| Compound | Space group | System | Method | Unit-cell edge length a [Å] | Cell length b [Å] | Unit-cell parameter c [Å] | ρ [g/cm3] | Mean distance to the closest neighbouring atom [Å] |
|---|---|---|---|---|---|---|---|---|
| monoclinic GeO2Zn | C2/m, #12 | P = 3 GPa | rev-vdW-DF2 | 4.385 | 4.245 | 9.955 | 6.096 | 2.038 |